| Compound | Symmetry | System | Theory | Remark | Result |
|---|---|---|---|---|---|
| vitreous La<sub>2</sub>Si<sub>2</sub>O<sub>7</sub> | - | reaction Si-O + H2 → Si-H + H-O of one molecule with one Si-O bond, at one 1.63 Å bond picked for a low transition state, with the attacked Si bonded to 4 O, and the leaving O to 1 Si and 2 La at angles of 99° and 124° to the bond | r²SCAN+rVV10 | a learned potential made the glass; other bonds change too; includes a lasting rearrangement of the glass | zero-point energy correction to the pre-reaction complex energy (relative to the free gas and the empty glass) 0.15 eV; ΔE<sub>ZPE</sub> for the reaction (starting from the free gas and the empty glass) 0.24 eV |
| [Ga(C<sub>6</sub>H<sub>4</sub>O<sub>2</sub>)<sub>3</sub>]3− in water | - | octahedral, singlet, ligand bound by 6 phenolic O; ligand, in any protonation state: catecholate | B3LYP-D4/C-PCM with no outer waters | - | bond length from Ga to the phenolic O of the ligand 2.005 Å |
| anatase-phase TiO<sub>2</sub> in which 1 In and 1 V replace Ti atoms in a cell of 16 formula units | - | lowest arrangement found, stress-free | HSE06 on r²SCAN+rVV10 geometries | the same calculation in r2SCAN+rVV10 missed its lab check; these methods wrongly put other TiO2 phases below rutile | energy relative to rutile -72.4 meV per formula unit |
| amorphous Al<sub>2</sub>O<sub>3</sub> film on amorphous InGaZnO<sub>4</sub> | - | Al atom (bonded to 4 O at 1.69 to 1.82 Å; 2.8 Å from the defect's centre; 4.0 Å into the amorphous Al2O3 from the interface) at an O vacancy with added N (charge +4; spin moment 1 μB; 1.5 Å into the amorphous Al2O3 from the interface) in a stack | PBEsol ΔSCF on HSE06 geometries | atoms' shifts narrowly missed their lab check; one small model of the interface; the mean of any spin-split line; includes a wider rearrangement of the stack; an unsure alignment; atoms move off their sites; the frozen core made Al's shifts 12% off in test molecules | Al 2p binding energy shift relative to the average inside the defect-free amorphous Al<sub>2</sub>O<sub>3</sub> 0.56 eV |
| zirconium trialuminide | I4/mmm | isolated [110] nanowire with a diameter of 0.56 nm, made, D023 structure, 8 atoms per repeat, as Al6Zr2 | r²SCAN | - | N<sub>broken</sub>/N<sub>bulk</sub> for bonds no longer than 3.4 Å in the ideal cut 46 %; undercoordinated atom fraction (as cut, before relaxation) 100 % |
| In-Ga-Zn oxide (amorphous, 1:4:1 metal atomic ratio) | - | O atom (bonded to 1 In and 3 Ga; to 1 In and 2 Ga without the defect; 3.20 Å from the defect) at an O vacancy holding one H (charge +1; as H on metal; the missing O was bonded to 2 Ga; nearest metals Ga at 1.8 Å, Ga at 2.4 Å, Zn at 2.7 Å, Ga at 2.9 Å and Zn at 3.0 Å) | r²SCAN | not checked against measurements; a learned potential made the glass; without the cell's charged background, about 0.2 eV higher per unit of positive charge; with the core hole its sign may differ | ΔE<sub>B</sub>(O 1s, initial state) with respect to the pristine-film O average 0.20 eV; initial-state ΔBE(O 1s) vs. the same atom without the defect 0.14 eV |
| amorphous Ga-Zn-O with Ga:Zn = 1:2 | - | H atom (neighbours Ga at 1.60 Å (which has 3 O); nearest O at 2.73 and 2.73 Å) at an O vacancy holding one H (charge 0; as H on metal; the missing O was bonded to 3 Ga; nearest metals Ga at 1.7 Å, Ga at 1.9 Å, Ga at 2.3 Å, Zn at 3.4 Å and Zn at 3.7 Å) | r²SCAN | a learned potential made the glass; it may ionize in a larger cell; this form is never the stable one in HSE06 | integrated s spin density within the atom's PAW sphere 0.024 electrons |
| ZnO, layered hexagonal, buckling suppressed by constraint, cation-site dopants Na (8.33%) and In (8.33%) | - | stress-free, one quasi-random Zn40Na4In4O48 cell | r²SCAN+rVV10 | - | mean Zn charge state from Bader partitioning, positive for electron loss 1.30 e; mean Na charge state from Bader partitioning, positive for electron loss 0.85 e; mean In charge state from Bader partitioning, positive for electron loss 1.88 e; mean O charge state from Bader partitioning, positive for electron loss -1.31 e |
| YF<sub>3</sub> bulk | Pnma | etch reaction YF3(s) + 3 HBr(g) → YBr3(g) + 3 HF(g) | ωB97M-V//r²SCAN+rVV10 | only r2SCAN+rVV10 has a lab check's verdict | overall energy of reaction per atom etched 4.81 eV |
| the gas-phase oxidative addition Rh(C2H4)(acac) + PH3 → RhH(C2H4)(acac)(PH2) | - | acac: acetylacetonate | ωB97X-D3(BJ) | the bond is only partly broken in the product | ΔS<sub>r</sub>(T = 298 K, P = 1 bar) -156.4 J/(mol K); ΔZPE of reaction 9.6 kJ mol⁻¹ |
| monoclinic hafnium dioxide | - | defect pair of zirconium at the hafnium position and the oxygen vacancy (ZrHf–VO), charge -2, on the O site with 4 Hf at 2.14 to 2.25 Å | r²SCAN | the ground state's spin is unsure; the vacancy's electrons may be shared out unevenly | Bader charge on a single O atom at 2.1 Å from the defect centre -1.31 e; mean Bader charge on 2 O atoms at 2.3 Å from the defect centre -1.37 e; net Bader charge of one hafnium atom located 2.5 Å from the center of the defect, for the lower-valued of 2 kinds of site there 2.13 e; net Bader charge of one hafnium atom located 2.5 Å from the center of the defect, for the higher-valued of 2 kinds of site there 2.22 e; Bader charge on a single Hf atom at 2.6 Å from the defect centre 2.27 e; Bader charge on a single O atom at 2.6 Å from the defect centre -1.29 e |
| diamond cubic Si | Fd-3m | Zn on Si's site next to interstitial Na, charge 0, spin 1/2, about Cs symmetry, nucleus: Si with 4 Si at 2.35 to 2.36 Å, 3.75 Å from the atom with the most spin, mean of 2 alike | HSE | probably depends on the cell's size; the isotropic part lacks core polarization | ²⁹Si A-tensor principal component of least magnitude -9.15 MHz; ²⁹Si principal hyperfine coupling constant (intermediate in magnitude) -9.68 MHz; largest-magnitude principal component of A(²⁹Si) -24.9 MHz |
| amorphous In-Ga-O with In:Ga = 1:5 | - | O atom (bonded to 3 Ga; 2.52 Å from the defect) at an O vacancy (charge +2; the missing O was bonded to 3 Ga; nearest metals Ga at 2.0 Å, Ga at 2.0 Å, Ga at 2.3 Å, Ga at 2.8 Å and Ga at 3.0 Å) | LAK on r²SCAN geometries | such values missed their lab check; a learned potential made the glass | electric quadrupole coupling constant C_Q of the O-17 nucleus 5.50 MHz |
| diffusion of the interstitial B in bulk Al3Sc | - | - | RPBE | the same calculation in r2SCAN missed its lab check | migration energy barrier 1.57 eV |
| the aqueous oxidation of the Cd-S bond of Cd(OH)(H2O)2-SH (a cluster model of CdS) by Br2 | - | 3 further explicit waters, etchant at 1 mol/L, multistep oxidation | ωB97M-V/SMD//B3LYP-D4 | this method missed its lab check; the metal has fewer neighbors than in many solids, so may react far more easily than its film; the metal may hold too few waters; ωB97M-V's barriers on metals are below measured ones | in vacuo electronic energy contribution to the free energy of activation at 25 °C 76.2 kJ mol⁻¹; contribution of implicit solvation to the free energy of activation at 25 °C -26.9 kJ mol⁻¹; ΔZPE‡ at 25 °C -8.2 kJ mol⁻¹; thermal enthalpy contribution to ΔG‡ at 25 °C 2.6 kJ mol⁻¹; entropic contribution (−TΔS‡) to the Gibbs free energy of activation at 25 °C -6.5 kJ mol⁻¹ |
| hexagonal lanthanum(III) oxide | P-3m1 | antimony at the lanthanum position (SbLa), net spin 0 μB at charge +2 and 1 μB at charge +1, in a metastable form at charge +1 | DD-r²SCAN | one charge is never the lowest (negative U); one vibration describes it poorly; the host also self-traps holes; such barriers missed their lab check, and real ones can be far lower | classical hole trapping barrier from configuration-coordinate potential energy curves, defect charge +1 before capture 0.58 eV; Marcus activation energy for hole capture by the defect in charge state +1 0.31 eV |
| hydroxylated α-Al<sub>2</sub>O<sub>3</sub>(0001) surface with 15.3 bridging OH groups per nm² | - | band of the rock of CH3 bonded to N (mixed with the bend of OH bonded to two Al; the 2nd highest in wavenumber of 3 such; 2 modes per cell) at the reacting site before the step O-H* + O-SiMe2(NMe2)* → (O)2SiMe2* + HNMe2 (earlier: SiMe2(NMe2)2 binds at O-H and loses NMe2 as HNMe2), 1.4 nm² cell | r²SCAN+rVV10 | not checked against measurements | infrared band strength per cell for out-of-plane polarisation 2.6 km/mol |
| bare Al(111) | - | Cl atom (bonded to Al of the surface; one of 2 alike) of the adsorbed product of the step SiH2Cl* → SiH2* + Cl* (earlier: SiH2Cl2 dissociates at its bond to Cl), coverage 0.91 per nm² | RPBE ΔSCF on r²SCAN+rVV10 geometries | its lab check passed, but had no case like this; the product may have lower forms | Cl 2p3/2 binding energy (referenced to the Fermi level, calibrated to one measured line) 198.11 eV |
| Fe on Ga's site with added H near the interface of Si3N4 on the polar faces of GaN | - | 3.2 Å into the GaN from interface 1, the Ga face, (0001), of GaN against Si3N4 | HSE | one site in one model | net spin polarization N↑ − N↓ in charge state +1 5 μ_B; Hirshfeld spin moment of the Fe atom carrying the most spin, charge state +1 3.96 μ_B |
| InAlP2 (P-4m2) with Sn on 12.5% of the Al sites (1.4×10²¹ cm⁻³) | - | ordered alloy, periodic array of neutral dopants, at the undoped r2SCAN lattice, no spin-orbit coupling | TASK on r²SCAN geometries | not checked against measurements; its carriers are neither clearly free nor bound | calculated mean energy of the minority-spin Sn s level in the gap (above the valence band edge) 2.54 eV; calculated bottom of the minority-spin Sn s level in the gap (above the valence band edge) 2.36 eV; calculated top of the minority-spin Sn s level in the gap (above the valence band edge) 2.66 eV; filling of the minority-spin Sn s level in the gap 1 %; share on Sn of the minority-spin Sn s level in the gap 29 % |
| magnesium aluminium oxide | Fd-3m | spinel structure, in tension along [110], other stresses relaxed | RPBE | past the first instability in r2SCAN | true stress at 32.5% elongation 26.2 GPa; true stress at 35% elongation 26.2 GPa; true stress at 37.5% elongation 25.9 GPa; true stress at 40% elongation 25.4 GPa |
| Si<sub>3</sub>H<sub>8</sub>* → SiH<sub>3</sub>SiHSiH<sub>3</sub>* + H* step on Si-terminated TaSi<sub>2</sub>(10-12) at a CH<sub>3</sub>O precoverage of 7.9 nm⁻² | - | 1.53 nm² cell | rev-vdW-DF2 | this method missed its lab check on clean surfaces' barriers; the layer has a lower arrangement that the search missed; the surface itself rearranges; counts from the reactant's rearranged layer; the top may be too high, as its layer is in a higher form than the reactant's; the search may have missed a lower arrangement of the layer; may include a further rebuilding of the surface; getting through the layer probably has a higher barrier; only an estimate, as no saddle converged; further bonds break past the saddle | saddle-point energy with respect to the gaseous reactant 1.14 eV |
| Sn at the coincidence interface of Mo(110) with Si-terminated 3C-SiC(111) | - | one solute atom per 0.84 nm², matched at 6:5 surface cells, rotated by 19.5°, SiC strained by 2.3% and 0.2% | RPBE | the same calculation in r2SCAN missed its lab check; an idealized interface, with no sites tried inside the SiC | change in Griffith work of interfacial separation per solute atom (Rice-Wang, negative if embrittling), solute on the molybdenum fracture surface -2.38 eV |
| aqueous conversion of [Fe(C2H3O2)2(H2O)4] (octahedral, quintet, ligand bound by 2 carboxyl O) to [Fe(C2H3O2)2(H2O)2] (octahedral, quintet, ligand bound by 4 carboxyl O) | - | balanced by liquid water; ligand, in any protonation state: acetate | ωB97M-V/SMD//B3LYP-D4 with no outer waters | not checked against measurements | standard Gibbs energy difference (products − reactants) at 25 °C -4.5 kJ mol⁻¹ |
| protonolysis reaction SiF<sub>3</sub>CH<sub>3</sub>(g) + HF(g) → SiF<sub>4</sub>(g) + CH<sub>4</sub>(g) | - | - | ωB97M-V//ωB97X-D3(BJ) | - | Eckart κ(T) for the highest transition state at T = 100 °C 1.9; Eckart κ(T) for the highest transition state at T = 200 °C 1.5; Eckart κ(T) for the highest transition state at T = 300 °C 1.3; Eckart κ(T) for the highest transition state at T = 400 °C 1.2 |
| SiO2 on GaN(1-100) | - | Ga atom (bonded to 3 N at 1.87 to 1.89 Å; 0.0 Å from the defect's centre; 1.0 Å into the GaN from the interface) at a Ga dangling bond (backed by three N) (charge +1; 1.0 Å into the GaN from the interface) in a stack | r²SCAN ΔSCF on HSE06 geometries | atoms' shifts narrowly missed their lab check; one small model of the interface | Ga 2p BE shift (reference: mean line position inside defect-free GaN) 1.66 eV |
| gaseous Os(cod)(acac)2 | - | from the crystal with space group P21/c, 4 formula units per primitive cell, hypothetical packing copied from the Ru analogue | rev-vdW-DF2 | - | dipole moment 2.13 D; mean r(Os–O) 2.082 Å; mean r(Os–C) 2.157 Å |
| hydroxylated wurtzite ZnO(0001) with 5.6 bridging OH/nm² | - | reaction O-H* + Ta(NMe2)5 → O-Ta(NMe2)4* + HNMe2 (first ligand exchange), 1.08 nm² cell | rev-vdW-DF2//r²SCAN+rVV10 | not checked against measurements; the polar slab has an unscreened field | binding energy before reaction (negative if bound) -1.16 eV; E<sub>rxn</sub> (separated products vs. separated reactants) -0.26 eV; reaction energy at the most stable site found, from separated reactants to separated products -2.18 eV; E<sub>rxn</sub> with the gaseous product still adsorbed, relative to the separated reactants -1.09 eV; energy needed to release the adsorbed product into the gas phase 0.83 eV |
| free-standing hexagonal BN monolayer with one N atom replaced by Mo | - | - | dielectric-dependent range-separated hybrid r²SCAN | such values missed their lab check | transition level ε(0/+) measured from the VBM 2.00 eV; vacuum-referenced (+1/0) charge transition level -5.85 eV; acceptor ionization energy (-/0) 5.77 eV; vacuum-referenced (0/-1) charge transition level -2.08 eV |
| Hf-doped Zn<sub>2</sub>SnO<sub>4</sub> (P<sub>4122</sub>) with 3.12% of the Zn sites substituted (7.7×10²⁰ cm⁻³) | - | periodic array of neutral dopants, site beside 6 O, at the undoped r2SCAN lattice, no spin-orbit coupling | r²SCAN | not checked against measurements | no. of mobile electrons per dopant atom 2 |
| clean (0001) surface of β-Si<sub>3</sub>N<sub>4</sub> | - | intact adsorbed trisilylamine, coverage 0.67 per nm² | r²SCAN on r²SCAN+rVV10 geometries | the surface is metastable, as it has a lower form; at best metastable, as a reacted form is lower | vacuum level (VL) shift due to the adsorbate, referenced to the adsorbate-free surface -0.99 eV |
| α-germanium | - | defect pair of carbon at a substitutional site and nitrogen at a substitutional site (CGe–NGe), in its lowest form at each charge | HSE | - | ΔE<sub>f</sub> (q = 0) at a hydrostatic volume change ΔV/V<sub>0</sub> = -1.5% -258 meV; ΔE<sub>f</sub> (q = 0) at a hydrostatic volume change ΔV/V<sub>0</sub> = +1.5% 243 meV; formation energy relative to the unstrained crystal at -2% biaxial strain in the (001) plane, most stable orientation, defect charge 0 -481 meV; formation energy relative to the unstrained crystal at +2% biaxial strain in the (001) plane, most stable orientation, defect charge 0 394 meV; E<sub>form</sub>(ε = -1%) − E<sub>form</sub>(ε = 0), uniaxial σ ∥ [110], q = 0, lowest-energy orientation -197 meV; E<sub>form</sub>(ε = +1%) − E<sub>form</sub>(ε = 0), uniaxial σ ∥ [110], q = 0, lowest-energy orientation 14 meV |